Simulation summary

Calculations on gaseous BH2(OiPr) (name: isopropoxyborane) with binary-encounter-Bethe (BEB) theory on G0W0 levels//ωB97X-D3(BJ) (remark: not checked against measurements) yield an electron energy at the ionization cross section maximum of 78 eV.